Computed values

| Crystal | Space group | System | expt. | Theory | Remark | Result |
|---|---|---|---|---|---|---|
| Ti2NbC2Si | No. 186 | - | - | DFT (PBEsol) | - | DOS near EF (about ±0.4 eV) 0.311 states/eV per atom; G_Hill 130.6 GPa; E_VRH 325.7 GPa; elastic constant C11 351.4 GPa; elastic constant C12 130.3 GPa; elastic constant C13 149.1 GPa |
| barium strontium platinum oxide BaSrPt2O6 | No. 38 | - | - | TASK | - | hole effective mass (harmonic mean over directions) 1.880 m_0 |
| K2TeI6 | Fm-3m | - | - | r2SCAN+D3(BJ)-ATM | - | formation energy from the elements -1.1 eV atom⁻¹ |
| sodium strontium bromide Na2SrBr4 | No. 12 | - | - | DFT (r2SCAN) | - | ε∞ (isotropic average) 2.690; n∞ (orientational average) 1.640 |
| Hf5ZrAs8 | I-4 | - | - | DFT (r2SCAN) | - | formation energy from the elements -0.9 eV atom⁻¹ |
| Cd3Ga3Sb3SeS2 | No. 8 | - | - | DFT (r2SCAN) | - | formation energy from the elements -0.5 eV atom⁻¹ |
| lanthanum indium germanide LaInGe | No. 156 | - | - | PET-OMAD-S (machine-learned potential) | without LO-TO splitting | highest Γ-point phonon frequency 190 cm-1 |
| W2TiSi2C5 | No. 160 | - | - | hybrid DFT (HSE06) | - | calculated electronic band gap 0.0 eV |
| TaPd | P4/nmm | +3% biaxial strain in the (001) plane, other dimensions held | - | PET-OMat-S (machine-learned potential) | - | strain energy Es 38.19 meV per atom; average in-plane stress (σxx + σyy)/2 (tensile > 0) 11.52 GPa |
| TaCo2Ga | I4/mmm | - | - | HSE03 | - | calculated electronic band gap 0.0 eV |
| HfCu intermetallic | No. 129 | - | - | HISS | - | elastic constant C13 102.4 GPa; elastic constant C33 194.6 GPa; elastic constant C44 66.08 GPa; Poisson's ratio (Voigt–Reuss–Hill average) 0.289; longitudinal acoustic velocity (polycrystalline average) 4.270 km/s; aggregate shear-wave velocity VS 2.328 km/s |
| yttrium lithium fluoride YLi5F8 | No. 119 | - | - | hybrid DFT (HSE06) | without LO-TO splitting | highest Γ-point phonon frequency 553 cm-1 |
| GaBP2 | P-4m2 | - | - | hybrid DFT (HSE06) | - | calculated minimum direct energy gap 1.509 eV |
| KLuPo2 | No. 194 | - | - | DFT (PBEsol) | - | Debye temperature from elastic wave velocities 149.6 K |
| Ti2W2GeSi | No. 99 | - | - | DFT (PBEsol) | without LO-TO splitting | highest Γ-point phonon frequency 385 cm-1 |
| Rb2K3NaF6 | C2 | - | - | DFT (r2SCAN) | - | me* 0.55 m_0 |
| O3-LiMoO2 | - | at 2 GPa | - | hybrid DFT (HSE06) | without LO-TO splitting | highest Γ-point phonon frequency 687 cm-1 |
| calcium nickel boride CaNi2B2 | No. 15 | - | - | r2SCAN+rVV10 | - | V/N 12 Å³/atom |
| barium cadmium oxide Ba2CdO3 | No. 71 | - | - | PBEsol+U | - | hole effective mass (harmonic mean over directions) 1.219 m_0 |
| Mo3SSe3Te2 | No. 156 | - | - | r2SCAN+rVV10 | without LO-TO splitting | highest Γ-point phonon frequency 364 cm-1 |
| wurtzite CdS | No. 186 | -1% uniaxial strain along [11-20] | unstrained CdS (greenockite, P63mc): band gap = 2.4 eV | RS-DDH | - | calculated electronic band gap 2.3 eV |
| Hg3ZnS2Se2 | No. 35 | - | - | WC | doubtful: it includes the strain energy of another functional's geometry | formation energy from the elements -0.3 eV atom⁻¹ |
| Ta2Nb7 intermetallic | No. 12 | +2% biaxial strain in the (100) plane, other dimensions held | - | r2SCAN+SOC | - | calculated electronic band gap 0.0 eV |
| potassium lithium copper bromide KLiCu2Br4 | No. 23 | - | - | SCAN | - | calculated minimum direct energy gap 3.034 eV |